Computed values

| Compound | Case | Theory | Remark | Thermodynamic threshold (T = 0 K) [eV] |
|---|---|---|---|---|
| the gas-phase dissociative electron attachment e⁻ + Hdmpd → dmpd + H⁻ | parent molecule: 2,4-dimethyl-1,3-pentadiene, dmpd: 2,4-dimethylpentadienyl radical | r²SCAN-D4//ωB97X-D3(BJ) | not checked against measurements | 2.58 |
| gas-phase dissociative ionization e⁻ + SeCl(NHMe) → Se(NHMe) + Cl⁺ + 2 e⁻ | - | CCSD(T)//ωB97X-D3(BJ) | not checked against measurements | 15.46 |
| the gas-phase dissociative ionization e⁻ + TaI4 → TaI3 + I⁺ + 2 e⁻ | - | CCSD(T)//ωB97X-D3(BJ) | not checked against measurements; includes a large, rough spin-orbit shift; a ground state's spin is unsure | 13.31 |
| gas-phase ion-pair formation e⁻ + ZnMe(SiH3) → ZnMe⁺ + SiH3⁻ + e⁻ | - | ωB97M-V//ωB97X-D3(BJ) | not checked against measurements | 8.83 |
| the gas-phase ion-pair formation e⁻ + BBr3(SMe2) → BBr3⁻ + Me2S⁺ + e⁻ | - | CCSD(T)//ωB97X-D3(BJ) | not checked against measurements | 8.58 |
| gas-phase dissociative ionization e⁻ + InBr3(PMe3) → InBr3⁺ + PMe3 + 2 e⁻ | - | ωB97M-V//ωB97X-D3(BJ) | not checked against measurements | 11.61 |
| the gas-phase dissociative electron attachment e⁻ + AlMe3(PMe3) → AlMe3⁻ + PMe3 | - | ωB97M-V//ωB97X-D3(BJ) | not checked against measurements | 1.06 |
| the gas-phase dissociative ionization e⁻ + IrO2F2 → IrO2F + F⁺ + 2 e⁻ | - | B2GP-PLYP-D3(BJ)//ωB97X-D3(BJ) | not checked against measurements; spin-contaminated | 19.02 |
| TaBr⁺ + Cl + 2e⁻ channel in electron ionization of gaseous TaClBr | - | CCSD(T)//ωB97X-D3(BJ) | not checked against measurements; a ground state's spin is unsure | 12.50 |
| the gas-phase dissociative electron attachment e⁻ + Cu(OH) → Cu⁻ + OH | - | ωB97M-V//ωB97X-D3(BJ) | not checked against measurements | 2.06 |
| the gas-phase ion-pair formation e⁻ + ZrCpBr3 → ZrCpBr2⁺ + Br⁻ + e⁻ | - | ωB97M-V//ωB97X-D3(BJ) | not checked against measurements | 7.58 |
| gas-phase dissociative ionization e⁻ + SbCl2(OEt) → SbCl2 + OEt⁺ (rearranged) + 2 e⁻ | - | B2GP-PLYP-D3(BJ)//ωB97X-D3(BJ) | not checked against measurements | 9.46 |
| gas-phase DEA channel ZnCl(O2CH) + e⁻ → ZnCl⁻ + O2CH | - | ωB97M-V//ωB97X-D3(BJ) | not checked against measurements | 2.30 |
| the gas-phase dissociative ionization e⁻ + Y(vinyl)Cl2 → Y(vinyl)Cl⁺ + Cl + 2 e⁻ | - | B2GP-PLYP-D3(BJ)//ωB97X-D3(BJ) | not checked against measurements | 11.34 |
| the gas-phase dissociative electron attachment e⁻ + Mn(CO)5 → Mn(CO)4⁻ + CO | - | B2GP-PLYP-D3(BJ)//ωB97X-D3(BJ) | not checked against measurements | -0.78 |
| gas-phase dissociative ionization e⁻ + SiMe(OEt)2 → SiMe(OEt)⁺ + OEt + 2 e⁻ | - | PBE0-D3(BJ)//ωB97X-D3(BJ) | not checked against measurements; a structure keeps a stray imaginary mode | 10.93 |